formula & space group & case & theory & bulk modulus [GPa] \\
\hline
orthorhombic SrIrIn intermetallic & #62 & spin polarization neglected & r²SCAN & 79 \\